At the r²SCAN+rVV10 level, a Ti substitutional on Bi in monoclinic BiSbTe3 [P2/m] (ordered phase of the alloy) shows a nearest-neighbor Ti-Te distance (charge state +1) of 2.82 Å, a distance of the Ti atom from the lattice site, charge +1 of 0.26 Å, a nearest-neighbor Ti-Te distance (charge state 0) of 2.84 Å and a distance of the Ti atom from the lattice site, charge 0 of 0.22 Å. At the HSE06 hybrid DFT level, Ti on Cd's site in Mg3CdTe4 [P-43m] (an ordered alloy) shows a nearest-neighbor Ti-Te distance (charge state +2) of 2.62 Å, a distance of the Ti atom from the lattice site, charge +2 of 0.01 Å, a nearest-neighbor Ti-Te distance (charge state +1) of 2.72 Å and a distance of the Ti atom from the lattice site, charge +1 of 0.01 Å.